compound & system & functional & remark & E_vac(with adsorbate) − E_vac(without adsorbate) [eV] \\
\hline
ZrO₂(1̄11) (monoclinic, hydroxylated, bridging OH at 4.5 nm⁻²) & intact adsorbed NMe3, surface coverage 0.75 nm⁻² & r2SCAN on r2SCAN+rVV10 geometries & - & -0.32 \\
amorphous HfO2 with 6.7 F per nm² & intact adsorbed trisilylamine, coverage 0.84 per nm² & r2SCAN on r2SCAN+rVV10 geometries & one small patch, and a learned potential made the glass; the surface is metastable, as it has a lower form & -0.58 \\
hydroxylated α-Al₂O₃(0001) surface with 15.3 bridging OH groups per nm² & intact adsorbed SiMe3(NMe2), surface coverage 0.73 nm⁻² & r2SCAN on r2SCAN+rVV10 geometries & - & -0.12 \\